formula  case  functional  N↑ − N↓ summed over all Cr atoms [electrons]  N↑ − N↓ summed over all Ge atoms [electrons]  N↑ − N↓ summed over all O atoms [electrons]
tetragonal GeO2  point defect Cr_Ge, charge +1, spin 1/2, about D2h symmetry  DD-PBE0 on HSE06 geometries  1.28  0.04  -0.32